Calculated properties

Formula & Space group & Case & Method & Remark & Result \\
\hline
Pd$_{2}$AlGa & P4/mmm & (2,2) superlattice & r2SCAN meta-GGA & - & Debye characteristic temperature from elastic data 292.2 K \\
CuHg2BSe2S2 & C2 & 1 + 1 superlattice & MACE-MPA-0+D3(BJ) (machine-learned potential) & - & average volume per atom 20.7 Å³ per atom \\
delafossite CuInO2 & R-3m & - & PBEsol+U & doubtful & m$_{h}$* (harmonic average over directions) 1.984 m0 \\
ZrVCN & Pmma & - & HSE03+SOC & - & electronic DOS in a window of about ±0.4 eV centered on the Fermi energy 0.371 states/eV per atom \\
Mg$_{2}$SiGeO$_{6}$ & Amm2 & (2,2) superlattice & r2SCAN meta-GGA & - & average volume per atom 8.6 Å³ per atom \\
HfS2 & P63/mmc & - & r2SCAN+D3(BJ) & - & average volume per atom 22.1 Å³ per atom \\
Zr3Ta3Ir2 & R32 & - & LDA (VWN) & - & electronic DOS in a window of about ±0.4 eV centered on the Fermi energy 0.832 states/eV per atom \\
Hf$_{3}$Zr$_{3}$Pt$_{4}$Ni$_{2}$ & P-1 & (2,2) superlattice & DFT (PBEsol) & - & ΔH$_{f}$ -0.89 eV/atom \\
MgCdTeSe & Cm & (2,2) superlattice & r2SCAN meta-GGA & - & electronic DOS in a window of about ±0.4 eV centered on the Fermi energy 0.073 states/eV per atom \\
MgPtAl & P6$_{3}$/mmc & - & HSE06 hybrid DFT & - & electronic DOS in a window of about ±0.4 eV centered on the Fermi energy 0.254 states/eV per atom \\
Fe$_{2}$Co$_{4}$ZnSi & P4/mmm & (1,1) superlattice & WC & - & net magnetic moment μ 1.24 μB/atom \\
CuAu-ordered AlGaN$_{2}$ & - & (1,1) superlattice & DFT (PBEsol) & - & average volume per atom 10.9 Å³ per atom \\